| Compound | Space group | Case | Method | Intragranular κ_lat along the a axis (grain size 100 nm) [W m⁻¹ K⁻¹] | b-axis lattice thermal conductivity of a single 100 nm grain [W m⁻¹ K⁻¹] | κ_L ∥ c (within one 100 nm grain) [W m⁻¹ K⁻¹] |
|---|---|---|---|---|---|---|
| lanthanum lutetium beryllium sulfide (La3LuBeS7) | P6_3, hexagonal | at 600 K | DFT-r2SCAN | 0.71 | 0.71 | 1.2 |
| hexagonal FeInO3 | - | at 300 K | r2SCAN+U | 13 | 13 | 8.7 |